- RbCrC2O6 [R-3]: PBEsol+DMFT long-time d-shell moment in the paramagnet (maximum over sites) 2.949 μ_B, highest instantaneous on-site magnetic moment of the d electrons 3.086 μ_B
- cupric oxide [P4_2/mmc], substitutional Ag on the Cu site (Ag_Cu), 1 out of 16: PBEsol+DMFT long-time d-shell moment in the paramagnet (maximum over sites) 0.845 μ_B, highest instantaneous on-site magnetic moment of the d electrons 0.945 μ_B
- AuIn2 [Fm-3m], substitutional Ti on the In site (Ti_In), Ti doping level: 12.5%: PBEsol+DMFT long-time d-shell moment in the paramagnet (maximum over sites) 0.469 μ_B, highest instantaneous on-site magnetic moment of the d electrons 1.699 μ_B
- Zr6MnBi2 [P-62m]: PBEsol+DMFT long-time d-shell moment in the paramagnet (maximum over sites) 0.703 μ_B, highest instantaneous on-site magnetic moment of the d electrons 2.111 μ_B, m*/m_band 1.202